First-principles data

compound  symmetry  system  functional  remark  result
AgZn2InTe4  I-42m, No. 121  -  derived from a search for surface states (r2SCAN+rVV10)  may differ on a face or cut of like energy  semilocal Eg(surface)/Eg(bulk) 96 %
Ti2V4O9  P-3c1, No. 165  -  r2SCAN+rVV10  -  maximum on-site magnetic moment 1.65 μB; saturation magnetic polarisation Js 0.00 T; lowest energy among non-FM spin configurations, referenced to FM -117 meV per magnetic atom
Ta2Nb3C4  C2/m  -  DFT-r2SCAN  -  magnetization M 0.00 Bohr magnetons per atom
Ca3Bi2Ge3O12  Ia-3d, No. 230  -  DFT-r2SCAN  -  G-modulus 40 GPa; Young's modulus (Y) 107 GPa
LiAl5(11-20) slab  P6/mmm, No. 191  -  r2SCAN+rVV10  perhaps lowered by a distortion  specific surface energy 0.79 J m-2
Ta24W7Fe  Fm-3m, No. 225  -  DFT-r2SCAN  -  formation energy per atom -0.02 eV/atom
Rb2NiAuO4  Amm2, No. 38  double counting: following, kelvin: 600  r2SCAN+DMFT at 600 K, paramagnetic  -  largest long-lived local moment along one axis in paramagnetic DMFT 1.04 μB; largest equal-time local moment along one axis in DMFT 1.32 μB
InSbSe3  Cmc21, No. 36  -  rev-vdW-DF2  -  atomic volume 26.9 Å^3/atom
ordered ScSe0.8S0.2  I4/m, No. 87  -  DFT-r2SCAN  -  G-modulus 49 GPa; Young's modulus (Y) 123 GPa
La3Ni2Sn3  Cmcm, No. 63  -  DFT-r2SCAN  -  atomic volume 25.2 Å^3/atom
Pt5Ge  C2/m  -  DFT (LDA)  -  calculated density 19.63 g cm⁻³; energy above the lowest-energy combination of other phases 24 meV atom⁻¹; DOS at the Fermi level 0.74 per eV per atom
Sr2SiS4(011) slab  P21/m, No. 11  -  r2SCAN+rVV10  -  specific surface energy 0.46 J m-2
Bi2GeO5  Cmc21  -  a fit to the RPA's screening (on r2SCAN's bands)  -  range-separation parameter μ 1.33 Å⁻¹
Pt2Si  I4/mmm, No. 139  -  r2SCAN+rVV10  -  G-modulus 78 GPa; Young's modulus (Y) 211 GPa
Gd2(CN2)NI  Cmmm  (201) surface  DFT-r2SCAN  -  ionization potential (IP) 4.79 eV
Ag2CdSiTe2S2  C2  (100) surface  r2SCAN+rVV10  -  ionization potential (IP) 5.00 eV
Sc2Mg2Ru  I4/mmm, No. 139  -  DFT-r2SCAN  -  mean formation energy of a set of vacancies 1.72 eV
Ba12CaAu7  R-3  (11-20) surface  DFT-r2SCAN  -  E_vac − EF 2.31 eV
Ag3Ga  P-6m2  (0001) surface  DFT-r2SCAN  on the Ga side of (0001), next to Ga  kinetic barrier to dissociative adsorption of H2O gas with the r2SCAN meta-GGA 0.92 eV; EFS(H2O dissociation, adjacent fragments, r²SCAN) 0.46 eV; energy of the H2O dissociation transition state with the r2SCAN functional 0.924 eV
Sc3AsTe3  P21/m, No. 11  -  r2SCAN+rVV10  -  formation energy per atom -1.44 eV/atom
Er5Sc2Pd2Te2(011) slab  Imm2, No. 44  -  DFT-r2SCAN  -  specific surface energy 0.82 J m-2
Ca4Bi2O  I4/mmm  interstitial O  the study of a defect in DD-RSH-CAM (with r2SCAN+rVV10's lattice and size correction)  -  EA − E_VBM of the defect (DD-RSH-CAM) 0.63 eV; distance of the deepest charge transition level from the closer band edge, calculated with DD-RSH-CAM 0.63 eV
Mg2Pt6B  P4/mmm  -  DFT-r2SCAN  -  magnetization M 0.00 Bohr magnetons per atom
Sc5Cu2(11-1) slab  C2/c, No. 15  -  DFT-r2SCAN  -  specific surface energy 1.45 J m-2
TiV2O7  Pa-3  gap: HSE06  the Bethe-Salpeter equation (on r2SCAN's bands, from HSE06's gap)  -  first optically allowed excitonic transition energy (using the HSE06 bandgap) 3.13 eV
Ba3(BO3)(PO4)  P63mc, No. 186  -  DFT-r2SCAN  -  hydrogenic donor binding energy 122.4 meV; effective donor Bohr radius aD 5.5 Å; total (electronic + ionic) dielectric constant ε0 for screening of a point charge 12.5
Ag2BeGeSe4  I-4, No. 82  -  the study of doping limits (r2SCAN, against HSE06's band edges)  -  n-type pinning energy below the CBM 0.552 eV; p-type Fermi level limit above Ev 0.09 eV
Ag2GeTe2Se  Cmc21, No. 36  -  r2SCAN+rVV10  -  atomic volume 28.8 Å^3/atom
MnRu3  P63/mmc, No. 194  neutral missing Mn atom (V_Mn)  DFT-r2SCAN  -  net magnetic moment of the vacancy supercell relative to the pristine supercell -4.08 μB
CdSiN2  Pna21, No. 33  -  DFT-r2SCAN  -  maximum eigenvalue of the hole effective-mass tensor 2.47 m_e; energy separation between the highest and second-highest valence bands at the VBM k-point 0.00 eV; minimum energy spacing between the highest and second-highest valence bands near the band edge 0.00 eV; splitting between the spin-up and spin-down valence band maxima 0.00 eV
BaHgO2  R-3m, No. 166  -  r2SCAN+rVV10  -  calculated density 6.57 g cm⁻³; energy above the lowest-energy combination of other phases -127 meV atom⁻¹; cohesive energy per atom 3.96 eV/atom
TmCoSi  P4/nmm, No. 129  -  DFT-r2SCAN  4f moments left out  magnetization M 0.00 Bohr magnetons per atom